GaN(0001), with OH on three in four of the top Ga atoms and H2O on the rest, recoil ejection of Ga(OH) from the surface, kick along the outward normal to the group Ga(OH) as a whole, which has 3 Ga-N bonds to the surface and whose Ga lies 2.34 Å below the highest atom, 1.05 nm² cell at 0 K by DFT-r2SCAN => mean length of its Ga-N bonds to the surface (before the kick) 1.95 Å, Ga-O bond length within the group (before the kick) 1.85 Å, O-H bond length within the group (before the kick) 0.97 Å, total Bader charge of the group (before the kick) 1.02 e, Bader charge of the kicked Ga (before the kick) 1.68 e, mean Bader charge of the N bonded to it (before the kick) -1.60 e